Crystal & Case & Theory & Remark & Stable charge across the gap of bixbyite In2O3 [e] \\
\hline
an O vacancy with added 2 F near the interface of amorphous Al2O3 on bixbyite In2O3(001) & 1.2 Å into the amorphous Al2O3 from interface 1 & HISS & one site in one model; shallow levels aren't counted & 0.00 \\